DFT results

When wurtzite aluminum phosphide (P6_3mc, #186) is calculated with r2SCAN+D3(BJ), the theoretical min. direct gap is 2.954 eV. In the lab, AlP (F-43m) shows a smallest direct gap of 3.62 eV. We ran PBE+D3(BJ) on MgSn5O6 (Cm, #8) (at 6 GPa) and found that its theoretical min. direct gap is 0.689 eV. We ran HSE06 on InGaAlN3 (P3m1, #156) and found that its theoretical min. direct gap is 1.972 eV. When InAl3As4 (Cm, #8) (+1% uniaxial strain along [001]) is calculated with revTPSS, the theoretical min. direct gap is 1.418 eV. When Y6ScAlN8 (C2/m, #12) is calculated with r²SCAN, the theoretical min. direct gap is 0.936 eV. When CuAu-ordered Ga2PAs is calculated with PBE, the theoretical min. direct gap is 0.703 eV. As measured, GaP0.5As0.5 (alloy, F-43m) has a smallest direct gap of 2.04 eV (polycrystal, 1e+17 carriers per cm³, 300 K, electroreflectance). We ran vdW-DF2 on LaBiGa2O6 (P-3m1, #164) and found that its theoretical min. direct gap is 2.535 eV. We ran PBEsol0 on PbSnBr4 (R-3m, #166) and found that its theoretical min. direct gap is 3.651 eV.